Calculations on interstitial H in amorphous In-Zn oxide (In:Zn = 2:1) (168-atom sample no. 5, Fermi level at the conduction band minimum, against ½H2) with HSE06 (relaxed in HSE06) (remark: a learned potential made the glass; not checked against measurements) yield a formation energy at the energetically preferred site for net charge -1, taking only the hydride form for the -1 state of 0.64 eV.
With HSE06, we obtain for H interstitial in amorphous In-Ga-Zn-O (In:Ga:Zn = 1:3:6) (Δμ = 0 relative to ½H<sub>2</sub>, E<sub>F</sub> = CBM, sample 4 with 154 atoms) (remark: a learned potential made the glass; not checked against measurements) an E<sub>f</sub> at the most stable site (q = +1) of -0.74 eV and a formation energy at the energetically preferred site for net charge -1, taking only the hydride form for the -1 state of -0.35 eV.
Calculations on oxygen vacancy in amorphous In–Ga–Zn–O (In:Ga:Zn = 2:1:3) (Δμ = 0 relative to ½O<sub>2</sub>, E<sub>F</sub> = CBM, sample 3 with 162 atoms) with HISS (remark: a learned potential made the glass; not checked against measurements; corrected for the glass's own relaxation) yield an E<sub>f</sub> at the most stable site (q = +2) of 2.21 eV.
Calculations on a-Ga-Zn-O (Ga:Zn = 1:2) containing an H_i defect (Δμ = 0 relative to ½H<sub>2</sub>, E<sub>F</sub> = CBM, sample 3 with 156 atoms) with HSE06 (relaxed in HSE06) (remark: a learned potential made the glass; not checked against measurements) yield an E<sub>f</sub> at the most stable site (q = +1) of -0.80 eV and a formation energy at the energetically preferred site for net charge -1, taking only the hydride form for the -1 state of 0.16 eV.